Simulation summary

PBEsol+D3(BJ) gives a Cd-on-Zn substitution (site 1 of 2) in 4H-zinc(II) sulfide (1 in 16) (remark: doubtful: it includes the strain energy of another functional's geometry) a substitutional energy of 0.39 eV.
DFT (r2SCAN) gives Sb substituting for Se in rock-salt MgSe (Fm-3m) (1 in 16) a substitutional energy of 3.81 eV.